Calculated properties

Formula & Space group & Case & Functional & Remark & A_iso(²⁵Mg) [MHz] & Axial component b of the ²⁵Mg hyperfine tensor (A∥ = A_iso + 2b) [MHz] \\
\hline
magnesium oxide (MgO) & Fm-3m, No. 225 & complex formed by a H interstitial defect and Mg-site Ga, charge +1, spin 1/2, about C4v symmetry, nucleus: Mg with 6 O at 2.08 to 2.12 Å, 4.46 Å from the atom with the most spin, mean of 4 alike & DD-PBE0 on HSE06 geometries & this charge is never the stable one; the isotropic part lacks core polarization & -2.99 & -0.26 \\